Computed values

Q: What does PET-OMat-S (machine-learned potential) give for hexagonal HgBaP (space group P6₃/mmc) (remark: doubtful: it relaxed to a cell whose proportions differ from the given one's by over 8%)?
A: The elastic constant C11 is 34.67 GPa, the elastic constant C12 is 49.59 GPa, the elastic constant C13 is 20.90 GPa, the elastic constant C33 is 49.01 GPa and the elastic constant C44 is 17.39 GPa.

Task: estimate the optPBE-vdW result for cubic InCuIrTa (space group F4̄3m).
Answer: elastic constant C11 183.5 GPa, elastic constant C12 185.1 GPa and elastic constant C44 80.43 GPa

Q: What does PET-OMat-S (machine-learned potential) give for tetragonal ordered CuGa₀.₂Al₀.₈ (space group P4/mmm)?
A: The elastic constant C11 is 93.06 GPa, the elastic constant C12 is 109.4 GPa, the elastic constant C13 is 105.9 GPa, the elastic constant C33 is 171.4 GPa and the elastic constant C44 is 55.49 GPa.

Q: What does DFT (PBEsol) give for cubic AlCu (space group Pm3̄m) (remark: doubtful: the cell is unstable against strain in DFT)?
A: The elastic constant C11 is 117.2 GPa, the elastic constant C12 is 138.5 GPa and the elastic constant C44 is 54.37 GPa.

Q: What does PET-MAD-S 1.6 (machine-learned potential) give for rhombohedral Pb₃HgSe₂Te₂ (space group R3m)?
A: The elastic constant C11 is 42.26 GPa, the elastic constant C12 is 54.83 GPa, the elastic constant C13 is 34.79 GPa, the elastic constant C33 is 63.01 GPa and the elastic constant C44 is -9.27 GPa.

Task: estimate the MACE-MPA-0 (machine-learned potential) result for TaCo (space group Pm-3m) (remark: not the ground state).
Answer: elastic constant C11 188.3 GPa, elastic constant C12 236.3 GPa and elastic constant C44 48.13 GPa

Task: estimate the EAM (force field) result for trigonal Al₃Cu₄PtAg₂ (space group P3m1).
Answer: elastic constant C11 81.64 GPa, elastic constant C12 120.3 GPa, elastic constant C13 75.10 GPa, elastic constant C33 133.8 GPa and elastic constant C44 -14.11 GPa

Q: What does DFT (PBEsol) give for tetragonal Pb₃BaS₄ (space group P4/mmm) (remark: doubtful: the cell is unstable against strain in DFT)?
A: The elastic constant C11 is 94.60 GPa, the elastic constant C12 is 56.92 GPa, the elastic constant C13 is 16.08 GPa, the elastic constant C33 is 129.1 GPa, the elastic constant C44 is -15.53 GPa and the shear modulus (Hill average) is 20.70 GPa.

Q: What does r2SCAN+D3(BJ) give for CClAs (space group I4mm)?
A: The elastic constant C11 is 3.58 GPa, the elastic constant C12 is 5.33 GPa, the elastic constant C13 is 1.12 GPa, the elastic constant C33 is 13.74 GPa and the elastic constant C44 is -1.35 GPa.

Task: estimate the MACE-MPA-0 (machine-learned potential) result for CoAg2AuIn2 (space group P-4m2).
Answer: elastic constant C11 88.86 GPa, elastic constant C12 66.48 GPa, elastic constant C13 58.93 GPa, elastic constant C33 146.8 GPa and elastic constant C44 -18.47 GPa

Q: What does PET-OMat-S (machine-learned potential) give for CoCuSb (space group F-43m)?
A: The elastic constant C11 is 90.87 GPa, the elastic constant C12 is 96.25 GPa and the elastic constant C44 is 18.03 GPa.

Task: estimate the MACE-MPA-0 (machine-learned potential) result for trigonal Ir₂CoTi₃Si₃ (space group P3m1).
Answer: elastic constant C11 181.3 GPa, elastic constant C12 133.6 GPa, elastic constant C13 125.8 GPa, elastic constant C33 155.4 GPa and elastic constant C44 -205.4 GPa